{"compound": "zinc-blende indium monophosphide", "space_group": "F4̄3m, No. 216", "system": "F interstitial, charge -1, defect conc. 1E20 cm-3, w/o free-carrier scattering", "method": "r2SCAN + T-matrix and Boltzmann transport", "remark": "this method missed its lab check on dopants that give free carriers; the defect's scattering is probably a little low", "lattice thermal conductivity κ_L at 300 K with the defect modeled as a massless force-constant perturbation [W/(m K)]": 36.4}
{"compound": "dissociation of PS₂ into PS and S in the gas phase", "method": "CCSD(T)//ωB97X-D3(BJ)", "remark": "not checked against measurements", "D_0 [eV]": 3.07}
{"compound": "the gas-phase reaction AlH2Cl → AlHCl + H", "method": "a collision-limit estimate on ωB97M-V//PBE0-D3(BJ) with Lindemann falloff", "remark": "not checked against measurements", "log10(k_max / s⁻¹) at 300 °C in 100 Pa N₂, with k_max an upper bound on the rate constant": -20.1}
{"compound": "defect complex of an oxygen vacancy and an added nitrogen atom near the a-Al₂O₃/a-InGaZn₄O₇ heterointerface", "system": "1.9 Å from interface 1 on the amorphous Al₂O₃ side", "method": "r2SCAN meta-GGA", "remark": "one site in one model; the same calculation in HSE06 missed its lab check", "(0/-1) charge transition level above the a-InGaZn₄O₇ VBM [eV]": 1.25}
{"compound": "gas-phase dissociative electron attachment e⁻ + NHMe → CH3⁻ + NH", "system": "parent molecule: methylaminyl radical", "method": "B2GP-PLYP-D3(BJ)//ωB97X-D3(BJ)", "remark": "not checked against measurements", "thermochemical reaction threshold ΔE(0 K) [eV]": 3.28}
{"compound": "one Bi atom on a free-standing h-BN sheet, one layer thick, with a 21.8° grain boundary built from 5-7 dislocation cores with N-N bonds", "method": "rev-vdW-DF2 on r2SCAN+rVV10 geometries", "remark": "the same calculation in r2SCAN+rVV10 missed its lab check", "binding energy at the most stable site, relative to the free atom (positive = bound) [eV]": 0.63, "E_TS − E_free atom for penetration through the sheet [eV]": 4.55, "energy at the most stable site relative to an adatom on the pristine sheet [eV]": -0.46, "saddle-point energy for permeation through the sheet, relative to an adatom on the pristine sheet [eV]": 4.73}
{"compound": "post-reaction complex of the ligand exchange MoF₆ + AlH(CH₃)₂ → MoHF₅ + Al(CH₃)₂F in the gas phase", "system": "spin-zero state", "method": "PBE0-D3(BJ)//ωB97X-D3(BJ)", "remark": "not checked against measurements", "enthalpy change from the free reactants at 298 K [kJ mol⁻¹]": -202.5}
{"compound": "bare Cu(111)", "system": "reaction AlMe2(OiPr) → C5H12AlO* + H* (by C-H scission; AlMe2(OiPr) = isopropoxodimethylaluminium), 0.88 nm² cell", "method": "optB88-vdW//r2SCAN+rVV10", "remark": "r2SCAN+rVV10 missed its lab check on barriers", "barrier height measured from the adsorbed state [eV]": 0.85, "apparent barrier (transition state vs. separated reactants) [eV]": -0.43}
{"compound": "the reaction SiH* → H* + Si* on Ru(0001) precovered with 11.8 F per nm²", "system": "1.02 nm² cell", "method": "harmonic transition-state theory on RPBE//rev-vdW-DF2", "remark": "an adsorbed state may be short-lived; only an estimate, as no saddle converged", "log₁₀ of the forward rate constant k_f (s⁻¹) at 200 °C": 3.8, "log₁₀ of the forward rate constant k_f (s⁻¹) at 300 °C": 5.4, "log₁₀ of the forward rate constant k_f (s⁻¹) at 400 °C": 6.6}
{"compound": "low quartz (silicon(IV) oxide)", "system": "Li interstitial, charge 0, spin 1/2, about C1 symmetry, nucleus: O with 2 Si at 1.60 to 1.61 Å, 3.46 Å from the atom with the most spin", "method": "DD-PBE0 on HSE06 geometries", "remark": "this charge is never the stable one; its structure isn't quite that of the measured centre", "¹⁷O isotropic hyperfine coupling constant [MHz]": -17.6, "anisotropic ¹⁷O hyperfine coupling constant b (A∥ = a + 2b) [MHz]": -1.44, "quadrupolar coupling constant χ of oxygen-17 [MHz]": -5.61, "net spin within the atom's Voronoi cell [electrons]": 0.036}
{"compound": "elemental silicon-I", "system": "C interstitial complexed with a Ge substitutional, charge +1, spin 1/2, about Cs symmetry, nucleus: Si with 1 C at 1.85 Å and 3 Si at 2.34 to 2.45 Å, 1.85 Å from the atom with the most spin", "method": "PBEsol on HSE06 geometries", "remark": "sensitive to the k-mesh", "net spin within the atom's Voronoi cell [electrons]": 0.018}
{"compound": "gas-phase dissociative ionization e⁻ + SnH2Me → SnHMe + H⁺ + 2 e⁻", "method": "B2GP-PLYP-D3(BJ)//ωB97X-D3(BJ)", "remark": "not checked against measurements", "thermochemical reaction threshold ΔE(0 K) [eV]": 15.48}
{"compound": "Si₂H₆* + Cl* → SiH₃SiH₂* + HCl* over Rh(111) at an Cl precoverage of 4.0 per nm²", "system": "supercell area of 1.01 nm²", "method": "rev-vdW-DF2", "remark": "not checked against measurements; it may split as it lands; an adsorbed state may be short-lived; a bond is so stretched that an adsorbate may be little more than its pieces", "ΔE_r (each adsorbed species calculated separately) [eV]": -2.22}
{"compound": "gaseous BH(SMe)", "system": "name: hydrido(methanethiolato)boron", "method": "ωB97M-V//ωB97X-D3(BJ)", "remark": "not checked against measurements", "adiabatic EA [eV]": 0.71}
{"compound": "Pt(111) (bare) versus SiOCH, represented by methylated amorphous SiO₂ with 2.8 Si–CH₃ and 1.4 OH per nm²", "system": "initial uptake of tricarbonyl(trimethylenemethane)ruthenium after the inhibitor bis(dimethylamino)dimethylsilane (100 Pa; a full layer wherever it stays), precursor partial pressure 10 Pa", "method": "transition-state theory on rev-vdW-DF2//r2SCAN+rVV10 (no better than guessing on published processes)", "remark": "this method missed its lab check on sticking probabilities; first steps on ideal surfaces, not a film's selectivity; one patch of a glass that a learned potential made; the limits are for a further step that takes 1 s or no time; the slab may have a lower form; this approach missed its lab check on selectivity; uptake on Pt(111) may be too high; uptake on SiOCH may be too high", "lower limit of the common logarithm of the Pt(111)-to-SiOCH uptake-rate ratio at 150 °C": 21.5, "upper limit of log10(R_Pt(111)/R_SiOCH) for uptake at 150 °C": 22.5}
{"compound": "the gas-phase dissociative electron attachment e⁻ + TeH(SH) → TeH + SH⁻", "method": "ωB97M-V//ωB97X-D3(BJ)", "remark": "not checked against measurements", "thermochemical reaction threshold ΔE(0 K) [eV]": -0.18}